First-principles data

rev-vdW-DF2 run on Rh(acac)(CO)2 adsorbed on Rh(211) precovered with 7.9 NH per nm², 1.78 nm² cell, acac: acetylacetonate finished: q_Bader(ads) = -0.56 e, adsorbate-induced work function change = 0.44 eV, highest harmonic vibrational frequency of the adsorbate = 3100 cm-1